First-principles data

ordered Mg0.5Zn0.5PbAs2 (space group I-4, No. 82), +2.4% uniaxial strain along [100] by hybrid DFT (HSE06) -> volume per atom 28.2 Å³/atom
GaTiSi (space group Cmcm, No. 63) by optB86b-vdW -> volume per atom 15.0 Å³/atom
CdTi4C2P (space group P-6m2, No. 187) by PET-OMat-S (machine-learned potential) -> volume per atom 13.9 Å³/atom
Al2Ta (space group Pmmn, No. 59) by optPBE-vdW -> volume per atom 17.3 Å³/atom
LaIrGe (space group P-6m2) by DFT (r2SCAN) -> volume per atom 22.6 Å³/atom
ordered Ga0.4Al0.6P0.6As0.4 (space group R3m, No. 160), +1% biaxial strain in the (0001) plane by DFT (PBEsol) -> volume per atom 21.6 Å³/atom
AlMn3V2 (space group Cmmm, No. 65), +0.8% uniaxial strain along [100] by DFT (r2SCAN) (remark: doubtful) -> volume per atom 13.8 Å³/atom
LiC2O2 (space group C2/m) by mBEEF -> volume per atom 11.0 Å³/atom